Formula & System & Functional & Remark & Transition-state energy (relative to the separated reactants) [eV] & Activation barrier (from the adsorbed state) [eV] & Shift of the transition-state energy by the inhibitor (inhibited less uninhibited surface, each at its best site) [eV] & Reaction energy (from the separated reactants to the adsorbed products) [eV] & Reaction energy (from the separated reactants to the separated products) [eV] \\
\hline
amorphous SiO$_2$ surface bearing 4.1 OH groups per nm² & reaction O-H* + HfCp2Me2 → O-Hf(C5H5)2Me* + CH4 (HfCp2Me2 = bis(cyclopentadienyl)dimethylhafnium) at a full inhibitor layer of (dimethylamino)trimethylsilane (bound by SiMe3(NMe2) + H* → SiC3H9* + C2H7N; 2.8 per nm²), less one molecule per cell,, surface cell area 1.45 nm² & r2SCAN+rVV10 & not checked against measurements; one patch of a glass that a learned potential made; the slab has a lower form & 0.25 & 1.03 & 0.99 & -1.69 & -1.65 \\